Calculated properties

crystal & symmetry & theory & refractive index at 589 nm nearly normal to the bc plane & RI at 589 nm (3° from the c axis) & refractive index along the b axis at 589 nm \\
\hline
C$_8$H$_7$CuO$_2$S & Pc & r²SCAN+rVV10 shifted to the HSE06 gap & 1.79 & 2.06 & 2.31 \\